DFT results

crystal & symmetry & method & remark & Pugh's ratio B/G & longitudinal speed of sound [km/s] & speed of sound (transverse waves) [km/s] & mean acoustic wave velocity [km/s] & Debye temperature T_D [K] & minimum lattice contribution to the thermal conductivity [W m⁻¹ K⁻¹] \\
\hline
Ga7BN8 & Cm & DFT-r2SCAN & - & 1.70 & 7.90 & 4.54 & 5.04 & 683 & 2.0 \\
Sr2Rh4GeSb3 & P-4m2 & DFT-r2SCAN & metallic, and in good metals electrons carry most of the heat & 3.33 & 4.15 & 1.92 & 2.17 & 233 & 0.58 \\
YbCuSb & P6_3/mmc & DFT-r2SCAN & metallic, and in good metals electrons carry most of the heat & 1.65 & 3.57 & 2.07 & 2.29 & 243 & 0.54 \\
VMoPd4 & Pmmm & DFT-r2SCAN & metallic, and in good metals electrons carry most of the heat & 2.26 & 5.53 & 2.92 & 3.26 & 397 & 1.1 \\
Ta3WMo & P-1 & DFT-r2SCAN & metallic, and in good metals electrons carry most of the heat & 3.10 & 4.57 & 2.17 & 2.44 & 283 & 0.75 \\
Ag(NH3)CN & Pbcm & r2SCAN+rVV10 & - & 2.95 & 3.08 & 1.49 & 1.67 & 226 & 0.70 \\
MnGaAlSe4 & I-4 & r2SCAN+rVV10 & - & 1.92 & 3.95 & 2.19 & 2.44 & 249 & 0.55 \\
MgPd8Te2 & C2/m & DFT-r2SCAN & metallic, and in good metals electrons carry most of the heat & 3.54 & 3.84 & 1.74 & 1.96 & 228 & 0.62 \\
Ti2Se3S & Pm & r2SCAN+rVV10 & metallic, and in good metals electrons carry most of the heat & 1.46 & 3.88 & 2.32 & 2.57 & 276 & 0.62 \\
β-VO(SO4) & Pnma & r2SCAN+U & - & 1.41 & 6.11 & 3.69 & 4.08 & 534 & 1.5 \\
ScRu5Al4 & P4/mmm & DFT-r2SCAN & metallic, and in good metals electrons carry most of the heat & 2.24 & 6.38 & 3.38 & 3.77 & 468 & 1.3 \\
Y6AgIn & I4/mmm & DFT-r2SCAN & metallic, and in good metals electrons carry most of the heat & 1.69 & 4.12 & 2.37 & 2.63 & 254 & 0.52 \\
La2YAl2 & Immm & DFT-r2SCAN & metallic, and in good metals electrons carry most of the heat & 1.96 & 4.08 & 2.25 & 2.50 & 244 & 0.51 \\
HfRhPtAu & I-4m2 & DFT-r2SCAN & metallic, and in good metals electrons carry most of the heat & 2.50 & 4.40 & 2.25 & 2.52 & 296 & 0.77 \\
LaCu3Ni4O12 & Im-3 & r2SCAN+U & metallic, and in good metals electrons carry most of the heat & 2.13 & 7.00 & 3.76 & 4.20 & 590 & 1.8 \\
CaAu2ZnAl2 & P-3m1 & DFT-r2SCAN & metallic, and in good metals electrons carry most of the heat & 2.51 & 3.90 & 1.99 & 2.23 & 247 & 0.61 \\